DFT results

* SrSn₃Se₄ (space group Pm, monoclinic): r2SCAN formation energy -0.9 eV/atom